Calculated properties

compound  space group  method  volume [Å³/atom]
Ru6Ga5Al  Cmmm  r2SCAN  13.4